{"formula": "Na2POF5", "sg": "Imm2", "xc": "HSE06", "volume [Å³/atom]": 14.8}